Calculated properties

r2SCAN on HSE06 geometries run on monoclinic ZrO2 (P21/c), Ga on Zr's site next to N on O's site, charge +3, spin 1/2, on the O site with 3 Zr at a mean 2.09 Å, about C1 symmetry, nucleus: Zr with 6 O at 2.00 to 2.29 Å and 1 N at 2.79 Å, 2.79 Å from the atom with the most spin (remark: the isotropic part is numerically unsure by about 3 MHz; the isotropic part lacks core polarization; in a test radical the isotropic part was over 25% off the all-electron value) finished: isotropic ⁹¹Zr hyperfine coupling a = 5.95 MHz